Computed values

At the r2SCAN on HSE06 geometries level, Co on Hf's site in monoclinic HfO2 [P21/c] (charge +2, spin 3/2, about C1 symmetry, nucleus: Co with 6 O at 1.84 to 1.97 Å, part of the defect and with the most spin) (remark: not checked against measurements; a lower, rearranged state exists; the ground state is unsure) shows a C_Q(⁵⁹Co) of -126 MHz.